Simulation summary

amorphous InGaO_x (In/Ga = 1/2), O atom (bonded to 1 In and 2 Ga at 1.83 to 2.09 Å) (the lower in coupling of 2 such), defect-free, quenched sample 5 by LAK on r2SCAN geometries (remark: such values missed their lab check; a learned potential made the glass; the sign means little, as η is near 1) → ¹⁷O quadrupole coupling C_Q (eQV_zz/h) -4.56 MHz
reaction Ru(EtCp)2* + O* → Ru(EtCp)* + cyclo[C(CH2CH3)(O)CHCHCHCH]* on Ru(10-15) precovered with 5.9 O per nm², 1.69 nm² cell by rev-vdW-DF2 (remark: this method missed its lab check on clean surfaces' barriers; the layer rearranges into a higher form than its reference, and a lower one may exist; the search may have missed a lower arrangement of the layer; only an estimate, as no saddle converged; the clean surface's cell may differ in width; the clean surface's value is doubtful) → ΔE_TS relative to the clean surface (gas-phase reference for both) 2.49 eV
amorphous InZnO_x (In/Zn = 1/5), O atom (bonded to 4 Zn; 3.36 Å from the defect) at an O vacancy holding two H (charge 0; as two H on metals; the missing O was bonded to 2 In and 2 Zn; nearest metals Zn at 2.1 Å, Zn at 2.1 Å, In at 2.2 Å, In at 2.8 Å and Zn at 3.2 Å) by r²SCAN (remark: such values missed their lab check; a learned potential made the glass) → ¹⁷O quadrupole coupling C_Q (eQV_zz/h) -2.77 MHz, EFG asymmetry parameter η 0.27
a 4-layer stack of GaS in AbbA BaaB AbbA BaaB stacking, sites lettered from the bottom, anions in capitals by LDA (remark: not checked against measurements) → lattice parameter fixed to that of the isolated monolayer 3.532 angstrom, potential step ΔV (upper minus lower vacuum) 0.0 mV, perpendicular 2D polarization P_⊥ (positive from bottom to top) 0.000 pC/m
(111) surface of copper, initially bare, with 1.5 oxygen atoms added per square nanometer, recoil ejection of CuO from the surface, kick along the outward normal to the group CuO as a whole with ligands that it shared with its neighbours, which has 9 Cu-Cu and 2 O-Cu bonds to the surface and whose Cu lies 1.09 Å below the highest atom, 0.66 nm² cell at 0 K by PBEsol on r2SCAN geometries (remark: the same calculation in r2SCAN missed its lab check on differences between elements' cohesive energies) → unrelaxed removal energy of neutral CuO (all atoms fixed) 6.71 eV
N on O's site near the interface of SiO2 on the polar faces of 4H-SiC, 0.9 Å into the amorphous SiO2 from interface 1, the Si face, (0001), of 4H-SiC against SiO2, at a site bonded to 2 Si, Fermi level at the VBM of 4H-SiC, against N2 molecules and O2 molecules by HSE (remark: one site in one model; its rebonding leaves an atom further out short of a bond; not checked against measurements) → formation energy of the +1 charge state 5.37 eV
B4 zinc oxide, substitutional Ru on the Zn site (RuZn), net spin 5 μB at charge +1 and 4 μB at charge 0 by DD-r2SCAN (remark: such values missed their lab check) → photoluminescence linewidth at 0 K for recombination of a valence-band hole with the defect in charge state 0 0.49 eV
monoclinic zirconia in P21/c, N–Mg defect pair (NO–MgZr), charge 0, at a 3-fold site of O, C1 symmetry, local vibrational mode: the only one, mainly a stretch of O-N by PBEsol at r2SCAN's lattice (remark: its lab check passed, but had no case like this) → harmonic wavenumber 1067 1/cm
hydroxylated α-cristobalite SiO2(101) (single silanols, 4.9 OH/nm²), band of the Si-O stretch of OH bonded to Si (one mode per cell) at the reacting site after the step O-HfCl3* + H2S → O-HfCl2(SH)* + HCl (earlier: HfCl4 binds at O-H and loses Cl as HCl), 1.6 nm² cell by r2SCAN+rVV10 (remark: such values missed their lab check in r2SCAN+rVV10; the product may have lower forms) → harmonic wavenumber 950 1/cm, harmonic frequency with H replaced by D 956 1/cm
silicon-I, Se–Al defect pair (SeSi–AlSi), charge 0, spin 1/2, about C3v symmetry, nucleus: Si with 4 Si at 2.35 to 2.36 Å, 5.83 Å from the atom with the most spin, mean of 3 alike by DD-PBE0 on HSE06 geometries (remark: probably depends on the cell's size; the isotropic part lacks core polarization) → ²⁹Si a_iso -16.5 MHz, anisotropic HF interaction constant b for ²⁹Si (defined by A∥ = a + 2b) -0.28 MHz
bare a-HfO2, O atom (in C2H3O2; bonded to C, and to Hf of the surface) of reacted acetic acid (split into C2H3O2 (on Hf) and H (on O)), coverage 0.84 per nm² by HSE06 ΔSCF on r2SCAN+rVV10 geometries (remark: not checked against measurements; one small patch, and a learned potential made the glass; other products may be lower) → O 1s BE shift (reference: O attached to C in AcOH vapor) -1.11 eV
AbC BaC structure of the antiparallel (AP) bilayer with MgBr2 above ZrSe2, sites lettered from the bottom, anions in capitals, strained to a common lattice by LDA (remark: not checked against measurements) → VB edge position relative to E_vac on the upper side -5.611 eV, E_C − E_vac,top -5.314 eV